formula	symmetry	system	theory	remark	electronic DOS in a window of about ±0.4 eV centered on the Fermi energy [states/eV per atom]
ScTiNi₄Ga₂	P6̄m2, no. 187	neutral point defect Vac_Sc, 32-atom cell	r2SCAN	-	0.682
HfZrCS	R3m, no. 160	-	MS-B86bl	-	0.167
AgCu2Al5	Cm	neutral Al vacancy (next to 8 Al and 5 Cu), 24-atom cell	r2SCAN	-	0.316
CaPdIn	P31m	Li substituting for Pd (next to 3 Ca and 6 In), 1 in 9	r2SCAN	-	0.464
Ru₂RhAl₃	P3̄m1, no. 164	neutral point defect Vac_Ru, 36-atom cell	TM	-	0.494
SnSb3	Pmm2	-	SCAN+rVV10	-	0.441
HfTi₂Mn₈Zn	P3m1, no. 156	-	r2SCAN	-	1.064
Hf₂GaN	R3̄m, no. 166	-	r²SCAN+rVV10+SOC	-	0.327
Cu₆ZnGa	P6̄m2, no. 187	point defect Si_Ga, 1 in 6	PBEsol	-	0.295
Ir	I4/mmm, no. 139	point defect Nb_Ir, 1 in 36	TM	-	0.927
HfRh₂Zn	Fm3̄m, no. 225	point defect Pt_Rh, 1 in 16	r2SCAN	-	0.339
CaPt₃B	P3̄1m, no. 162	neutral point defect Bᵢ, 30-atom cell	HSE06	-	0.269
Pd₂AuZn	P4/mmm, no. 123	-	PBEsol	-	0.297
Zr₅Al₄	P6₃/mcm, no. 193	point defect Sn_Al (13-fold site), 1 in 16	LDA	-	0.908
Ba₂Pd₆CuP	R3̄m, no. 166	point defect Ag_Cu, 1 in 4	r²SCAN+D3(BJ)	-	0.363
Au₈Al	C2/m, no. 12	neutral point defect Vac_Au (site 1 of 3), 27-atom cell	HSE06	-	0.261
TiSnS₂Se₂	Cm, no. 8	neutral point defect Vac_Sn (next to 4 S and 2 Se), 36-atom cell	r²SCAN-L	-	0.209
Ca₅Ge₃O	Fmmm, no. 69	-	r2SCAN	-	0.522
NaBa₂Ta₃O₉	P3̄m1, no. 164	neutral point defect Vac_Ta (site 1 of 2), 30-atom cell	PBEsol	-	0.420
Sn5Ge5Si2	Cm	neutral Si-on-Ge antisite (next to 2 Ge and 2 Sn), 36-atom cell	PBEsol	doubtful: it relaxed to a cell whose proportions differ from the given one's by over 8%	0.106
Hf₅Ta₂C₇	P1̄, no. 2	neutral point defect Ta_Hf (site 2 of 3), 28-atom cell	OFR2	-	0.226
ZrWN₂	P6̄m2, no. 187	-	HSE12s	-	0.314
Zr₃Au₂In	P4/mmm, no. 123	neutral point defect Vac_In, 24-atom cell	MS-B86bl	-	0.997
Pt₃SeS₃Te₂	P3m1, no. 156	neutral point defect Sᵢ, 36-atom cell	r2SCAN	-	0.295